YSc3AlN5 [Cm] by revTPSS (remark: doubtful: it includes the strain energy of another functional's geometry) => energy of mixing ΔE_mix (reference states: YSc4N5 and YAl4N5, both in space group I4/m) 63.33 meV/atom